First-principles data

Task: estimate the r²SCAN with semicore states result for an In atom (bonded to 5 O at 2.13 to 2.31 Å) in In-Zn-O in the amorphous phase (In:Zn at. ratio 1:1) (defect-free, quenched sample 3) (remark: such values missed their lab check, which had only other elements; a learned potential made the glass).
Answer: C_Q(¹¹⁵In) 159 MHz

Task: estimate the optB88-vdW//rev-vdW-DF2 result for adsorbed [Ru(acac)(CO)2] on the (10-11) surface of ruthenium (acac: acetylacetonate) (remark: the same calculation in rev-vdW-DF2 missed its lab check).
Answer: E_form using solid Ru and CH4, H2O and H2 gases as references 5.30 eV

Q: What does r²SCAN+rVV10 give for the ligand transfer F* + GeCl4 → Cl* + GeFCl3, which hands Cl to a top Zn atom (originally bonded to 4 F and 1 O) on fluorinated ZnO(10-10) in the wurtzite structure, 11.9×10¹⁴ F/cm² (1.34 nm² cell) (remark: this method missed its lab check on barriers; the surface is metastable, as it has a lower form)?
A: The ΔE‡ relative to the adsorbed state is 0.51 eV, the ΔE_TS (relative to the separated reactants) is -0.06 eV, the barrier for the reverse step, starting from the adsorbed products is 0.91 eV and the maximum energy climb along the path through desorption, from any state to a later one is 0.51 eV.

Task: estimate the rev-vdW-DF2 result for CH3C adlayer on the N/Ti-terminated TiN(100) surface (1.07 nm² cell).
Answer: eΦ at an adsorbate coverage of 4.7 per nm² 3.36 eV, average Bader charge per adsorbate at a coverage of 4.7 nm⁻² -0.23 e, eΦ at an adsorbate coverage of 5.6 per nm² 3.41 eV, average Bader charge per adsorbate at a coverage of 5.6 nm⁻² -0.23 e, eΦ at an adsorbate coverage of 6.5 per nm² 3.41 eV and average Bader charge per adsorbate at a coverage of 6.5 nm⁻² -0.23 e

Task: estimate the optB88-vdW//rev-vdW-DF2 result for the reaction Mo(CH3C(CH2)(CH3)N)((CH3)3CN)* → Mo((CH3)3CN)* + CH3C(CH2)(CH3)N* on Mo/N-terminated β-Mo2N(001) (remark: this method puts whole depositions too far uphill; the program warned about an electronic state).
Answer: surface reaction energy ΔE, each adsorbate in its own cell 1.19 eV

Task: estimate the PBEsol ΔSCF on r²SCAN+rVV10 geometries result for a surface O atom (bonded to H and Si, and to Y of the adsorbate; donating an H bond to Cl; 0.1 Å above the adsorbate-free surface's top heavy atom) beside the adsorbed product of the step Y-O-H* + HfCl4 → Y-O-HfCl3* + HCl (earlier: YCp3 binds at O-H and loses Cp as CpH, then H2O replaces the grafted group's Cp with OH, releasing CpH (twice)) on α-cristobalite SiO2(101) with 4.9 single silanols per nm² (coverage 0.61 per nm²) (remark: its lab check passed, but had no case like this; one OH had gained or lost an atom beforehand, which the equation doesn't show; the product may have lower forms).
Answer: O 1s binding energy (referenced to the vacuum level of the adsorbate-free surface, calibrated to one measured line) 539.03 eV and O 1s binding energy shift relative to the substrate peak 1.09 eV

Q: What does optB88-vdW//rev-vdW-DF2 give for the reaction Ru(acac)(CO)* → Ru(CO)* + acac* on Al-terminated RuAl(100) (acac: acetylacetonate) (remark: this method puts whole depositions too far uphill)?
A: The surface reaction energy ΔE, each adsorbate in its own cell is 0.35 eV.

Q: What does HSE06-D3(BJ)//r²SCAN+rVV10 give for the etch step CH2F2(g) → CH2 (on 1 N) + 2 F (each on 1 Al) (CH2F2 breaking its C-F bond) on (10-10) face of AlN with no preadsorbed species (0.93 nm² cell)?
A: The calculated band gap of the thin slab before the reaction step, including surface states is 3.89 eV, the position of the slab's highest filled level prior to reaction, with the vacuum level set to zero is -6.34 eV, the vacuum-aligned LUMO level of the starting slab is -2.45 eV, the calculated E_g of the thin slab at the TS, surface states included is 2.49 eV and the calculated E_gap (thin slab, incl. surface states, products adsorbed) is 3.98 eV.

Q: What does r²SCAN+rVV10 give for a substrate-free ZrO2 film 5 cation layers thick, cut parallel to the (101) plane of the tetragonal P42/nmc crystal (indexed on a 3.6 × 3.6 × 5.2 Å cell, with 4 × (O replaced by 2 F) on each face per 45 Å² cell) (remark: not checked against measurements; it may have no barrier to the lower form; only metastable)?
A: The average bond length d_avg of surface O coordinated to 3 metal atoms is 2.12 Å, the mean QTAIM charge of surface O with 3 nearest-neighbour cations is -1.29 e, the average bond length d_avg of surface O coordinated to 4 metal atoms is 2.25 Å and the mean QTAIM charge of surface O with 4 nearest-neighbour cations is -1.34 e.

Q: What does r2SCAN give for F solute at the bcc Mo Σ7 (321)[-111] STGB (interstitial, 2.69 solute atoms per nm²)?
A: The shortest F–Mo interatomic distance is 2.16 Å, the Q_Bader of solute F is -0.82 e and the extra boundary-normal displacement of the grains compared with the clean boundary (positive = expansion) is 0.22 Å.

Task: estimate the r2SCAN result for a free-standing 1.1 nm thick (100) film of CoSi [P213] (20 atomic layers, both faces Co/Si-terminated and cut 0.87 Å above the next Co/Si layer, 300 K, current along the less conductive in-plane <100> axis) (remark: not checked against measurements; magnetic here, unlike the bulk, perhaps spuriously; functionals differ widely on its moments).
Answer: width-normalised Sharvin conductance G_Sh/W 2.32 G₀/nm, ballistic conductance normalised to cross-sectional area 0.164 ×10¹⁵ S/m², specific ballistic conductance (G/A) divided by its bulk value 2.50, CRTA conductivity divided by the bulk value at identical τ 2.68 and ratio of majority-spin to total ballistic conductance 53 %

Q: What does harmonic transition-state theory on r²SCAN+rVV10//rev-vdW-DF2 give for the reaction Al(EtCp)I* → Al(EtCp)* + I* on Al/Co-terminated CoAl(110) (remark: the same calculation in rev-vdW-DF2 missed its lab check on barriers; an earlier saddle may be higher; the slab's lower magnetic state isn't used)?
A: The log10 of the forward rate constant in s⁻¹ at 200 °C is 5.6, the log10 of the forward rate constant in s⁻¹ at 300 °C is 6.7, the log10 of the forward rate constant in s⁻¹ at 400 °C is 7.5 and the log10 of the reverse rate coefficient in s⁻¹ per surface site at 300 °C, for unit coverages of the reacting species is 2.4.